DFT results

## LiV3O6 (space group R3)
DFT (r2SCAN) results
net magnetic moment μ: 0.40 μ_B/atom

## Mg1 Mn3 Te4 (space group P4̄m2, no. 115)
r2SCAN+rVV10 results
formation energy: -0.66 eV/atom

## alpha-iron(II) molybdate
r2SCAN+U results
remark: the magnetic order is undecided
net magnetic moment μ: 0.67 μ_B/atom

## Co1 Fe5 P3 (space group Amm2, no. 38)
DFT (r2SCAN) results
net magnetic moment μ: 0.94 μ_B/atom